DFT results

formula, case, method, remark, "monolayer height, measured from the uncoated surface's highest atom to the molecules' highest atom with H omitted [Å]"
"hydroxylated α-Al2O3(1-102), with 4.1 terminal OH and 4.1 bridging OH per nm²", "ordered monolayer of the silanetriol C10H7F17O3Si (O-H* + R-Si(OH)3 → O-Si(OH)2R* + H2O, R = 1H,1H,2H,2H-perfluorodecyl), 2.74 molecules per nm², 2 per cell", rev-vdW-DF2, this kind of calculation missed its lab check; the silanes aren't cross-linked, 11.7
bare Ni(111), "ordered monolayer of the phosphonic acid C12H27O3P (R-PO(OH)2 → RPO3H* + ½ H2, R = dodecyl), 3.85 molecules per nm², 1 per cell", rev-vdW-DF2, this kind of calculation missed its lab check, 13.4
bare Ir(111), "ordered monolayer of the phosphonic acid C11H23O3P (R-PO(OH)2 → RPO3H* + ½ H2, R = undec-10-enyl), 5.24 molecules per nm², 1 per cell", rev-vdW-DF2, this kind of calculation missed its lab check, 16.2
"bare tetragonal SrTiO3(001), SrO-ended", "ordered monolayer of the sulfonic acid C6H6O3S (R-SO3H → RSO3* + H*, R = phenyl, H* on a surface anion), 4.95 × 10¹⁴ molecules/cm², 3 per cell", rev-vdW-DF2, this kind of calculation missed its lab check; includes a rearrangement of the surface, 7.2
clean wurtzite ZnO(10-10), "ordered monolayer of the carboxylic acid C12H22O2 (R-COOH → RCOO* + H*, R = undec-10-enyl, H* on a surface anion), 2.98 × 10¹⁴ molecules/cm², 1 per cell", rev-vdW-DF2, this kind of calculation missed its lab check, 9.5